Computed values

Compound	Space group	Case	Theory	Ionization potential [eV]
monoclinic PbSe<sub>6</sub>Sn<sub>5</sub>	C2/m	(010) surface, 12.7 Å film	BEEF-vdW	4.8